First-principles data

crystal	symmetry	case	method	HSE06+SOC band gap of the bands used [eV]
Zn3Te2Se	Cc	-	r2SCAN's bands fitted to HSE06's (with spin-orbit coupling)	1.99
Mg3CdSe4	P-43m	-	r2SCAN's bands fitted to HSE06's (with spin-orbit coupling)	2.90
In2TeS2	I41md	-	r2SCAN's bands fitted to HSE06's (with spin-orbit coupling)	2.38
CaPb₃Te₄	Cmmm, orthorhombic	-	r2SCAN's bands fitted to HSE06's (with spin-orbit coupling)	0.32
Zn3TeSe2	Cc	-	r2SCAN's bands fitted to HSE06's (with spin-orbit coupling)	1.94
AgMg₂GaSe₄	I-42m, tetragonal	-	r2SCAN's bands fitted to HSE06's (with spin-orbit coupling)	2.46
1T-GeI₂	-	-	r2SCAN's bands fitted to HSE06's (with spin-orbit coupling)	2.32
CdInSbTe	R3m, rhombohedral	-	r2SCAN's bands fitted to HSE06's (with spin-orbit coupling)	0.73
CdZnTe2	I-42d	-	r2SCAN's bands fitted to HSE06's (with spin-orbit coupling)	1.50
SnSi₂Te₆	C2/c, monoclinic	temperature: 300, bands: hse06, carriers: holes, doping: 19	r2SCAN's bands fitted to HSE06's (with spin-orbit coupling)	0.99
AgGaTe₂	I-42d, tetragonal	-	r2SCAN's bands fitted to HSE06's (with spin-orbit coupling)	1.06
NaZn₂GaTe₄	I-42m, tetragonal	-	r2SCAN's bands fitted to HSE06's (with spin-orbit coupling)	1.63
Cd₃BeTe₄	P-43m, cubic	-	r2SCAN's bands fitted to HSE06's (with spin-orbit coupling)	1.80
K₂Mg₃SiP₄	C222, orthorhombic	-	r2SCAN's bands fitted to HSE06's (with spin-orbit coupling)	1.97
Cu₂BeGeSe₄	I-4, tetragonal	temperature: 600, bands: hse06, carriers: electrons, doping: 19	r2SCAN's bands fitted to HSE06's (with spin-orbit coupling)	1.48
Al2SiTe	I-42d	-	r2SCAN's bands fitted to HSE06's (with spin-orbit coupling)	1.47
Y2Te3	Fddd	-	r2SCAN's bands fitted to HSE06's (with spin-orbit coupling)	0.85
Th2Se5	Pbcn	-	r2SCAN's bands fitted to HSE06's (with spin-orbit coupling)	1.30
LaIrO3	Pnma	-	r2SCAN's bands fitted to HSE06's (with spin-orbit coupling)	2.16
Ag₂BeSiTe₄	I-4, tetragonal	-	r2SCAN's bands fitted to HSE06's (with spin-orbit coupling)	1.53
Sn₂P₂Se₆	Pc, monoclinic	-	r2SCAN's bands fitted to HSE06's (with spin-orbit coupling)	1.94
changchengite (BiIrS)	-	-	r2SCAN's bands fitted to HSE06's (with spin-orbit coupling)	1.23
LiSbTeO₆	P-31c, trigonal	-	r2SCAN's bands fitted to HSE06's (with spin-orbit coupling)	4.36
Na₃AlP₂	Ibam, orthorhombic	-	r2SCAN's bands fitted to HSE06's (with spin-orbit coupling)	2.19
BeZnSn₂As₄	I-4, tetragonal	temperature: 300, bands: hse06, carriers: electrons, doping: 19	r2SCAN's bands fitted to HSE06's (with spin-orbit coupling)	1.09
ε-In₂S₃	-	-	r2SCAN's bands fitted to HSE06's (with spin-orbit coupling)	1.49
ordered CdSn₀.₅Si₀.₅As₂	I-4, tetragonal	-	r2SCAN's bands fitted to HSE06's (with spin-orbit coupling)	0.89
InAlO₃	P6₃/mmc, hexagonal	-	r2SCAN's bands fitted to HSE06's (with spin-orbit coupling)	4.11
MgHg3S4	I-42m	temperature: 900, bands: hse06, carriers: holes, doping: 19	r2SCAN's bands fitted to HSE06's (with spin-orbit coupling)	1.38
Tl2SiSe3	P-1	-	r2SCAN's bands fitted to HSE06's (with spin-orbit coupling)	1.96
ZnInGaTe₄	I-4, tetragonal	-	r2SCAN's bands fitted to HSE06's (with spin-orbit coupling)	1.56
KAlSb4	Pnma	-	r2SCAN's bands fitted to HSE06's (with spin-orbit coupling)	0.66